Calculated properties

Q: What does HSE06 ΔSCF give for an Al atom (bonded to 4 O at 1.78 to 1.86 Å; 1.7 Å from the defect's centre; 3.0 Å into the amorphous Al2O3 from the interface) at an O vacancy (charge +2; 1.9 Å into the amorphous Al2O3 from the interface) in a stack of a-Al2O3/(-201) β-Ga2O3 heterostructure (remark: atoms' shifts narrowly missed their lab check; one small model of the interface; the glass has partly ordered; the frozen core made Al's shifts 12% off in test molecules)?
A: The EB(Al 2p, with defect) − EB(Al 2p, same atom without defect) is 1.07 eV.